First-principles data

According to r²SCAN with HSE06 band edges, a vacant Zn site (Va_Zn) in trigonal ZnMg₂P₂ (P3m1, No. 156) (defect formation energy minimized over growth conditions) (remark: further charges may be stable) has a defect formation energy at the valence band maximum (q = +4) of 1.98 eV, a defect formation energy at the valence band maximum (q = +3) of 2.20 eV, a defect formation energy at the valence band maximum (q = +2) of 2.04 eV, a defect formation energy at the valence band maximum (q = +1) of 2.96 eV and a defect formation energy at the valence band maximum (q = -2) of 2.31 eV. At the DFT-HSE06 level, Li at the Zn position (Li_Zn) in monoclinic ZnCu₂SiSe₂S₂ (C2, No. 5) shows an acceptor level (0/-) above E_v of 0.11 eV and an acceptor level (0/-) below E_c of 1.95 eV. At the DFT-r2SCAN level, the (310) surface of ZnCN2 (I-42d) (ending in Zn over N, half a plane of C2N4, C, Zn, N and Zn) shows a calculated E_g(surface) of 2.74 eV. According to DFT-HSE06, an As–vacancy defect pair (As_C–Va_C) in cubic C (Fd-3m, No. 227) has a magnetic moment (q = +1) of 2 μ_B, a magnetic moment (q = 0) of 1 μ_B and a magnetic moment (q = -1) of 0 μ_B. At the r²SCAN with HSE06 band edges level, antisite Y on the Cs sublattice (Y_Cs) in monoclinic Cs₃YP₂O₈ (P2₁, No. 4) (2a site (0.33, 0.6, 0.96), most favorable growth conditions for the defect) (remark: further charges may be stable) shows a ΔH_f (E_F = E_VBM + E_g/2) of 1.46 eV. According to DFT-r2SCAN, a chemically disordered alloy of Nb₀.₅Sc₀.₅B₂ (P6/mmm, No. 191) has a cell volume per atom of 9 Å^3/atom. At the DFT-r2SCAN level, the (110) surface of AlF3 (Cmcm) (ending in half a plane of Al2F2 over 4 F) shows an E − E_VBM of occupied surface states of 1.17 eV and a scalar surface stress ½ Tr f (positive if tensile) of 0.6 N/m. According to DFT-r2SCAN, a (1 1 0)-oriented surface of gamma-Mg₂GeO₄ (top layer a half layer of MgO₂, then MgGeO₂) has an O surface-atom displacement along the outward normal, referenced to the slab center of -0.06 Å and a Mg surface-atom displacement along the outward normal, referenced to the slab center of 0.00 Å. At the DFT-HSE06 level, a Ca–Zr defect pair (Ca_Al–Zr_Al) in wurtzite AlN (P6₃mc, No. 186) (remark: at or just beyond a band edge in HSE06) shows a double acceptor level (-/2-) above E_v of 5.62 eV and a double acceptor level (-/2-) below E_c of -0.02 eV. At the DFT-r2SCAN level, a (01-12)-oriented surface of skutterudite Co₂Ge₃S₃ (R-3, No. 148) (top layer a half layer of S, then Ge) shows an electron work function of 4.7 eV. At the DFT-r2SCAN level, Cr2Te3 (P-31c) shows a d_NN(Cr–Te) of 2.73 Å. At the DFT-r2SCAN level, the (100) surface of Zn3N2 (Ia-3) (ending in half a plane of Zn over half a plane of N, half a plane of N, half a plane of N, half a plane of Zn and 2 Zn, from the bulk band edges) shows an EA of 4.0 eV. At the r²SCAN with HSE06 band edges level, Si at the vanadium position (Si_V) in orthorhombic LaV₂O₉I (Pbcm, No. 57) (4c (0.47, 0.25, 0)) (remark: further charges may be stable) shows a PL band width W(300 K) for electron capture by the 0 state of 0.61 eV. When ZnO (wurtzite, P63mc) is measured, the defect level above the valence band is 209 meV (for N, acceptor, bulk ZnO, DAP photoluminescence). At the r²SCAN with HSE06 band edges level, N at the O position (N_O) in wurtzite ZnO (P6₃mc, No. 186) shows a donor level (+/0) above E_v of 0.81 eV, a donor level (+/0) below E_c of 1.71 eV, an acceptor level (0/-) above E_v of 1.57 eV and an acceptor level (0/-) below E_c of 0.96 eV. At the DFT-r2SCAN level, a (0 1 0)-oriented surface of monoclinic Al₉Mn₂ (P2₁/c, No. 14) (top layer a half layer of Al, then Al, MnAl, Al, Al, Al, MnAl, Al, 2 Al and Al) shows a scalar surface stress ½ Tr f (positive if tensile) of 0.8 N/m. At the r²SCAN with HSE06 band edges level, Cl on S's site in CdSbS2Cl (Pnma) (site 4c at 0.24 0.25 0.33, in the growth that favours it most) shows a ΔH_f (E_F = E_VBM + E_g/2) of 0.20 eV.